Calculated properties

formula, symmetry, theory, computed band gap [eV]
Zr₃SeS, P4/nmm, r2SCAN+D4, 0.00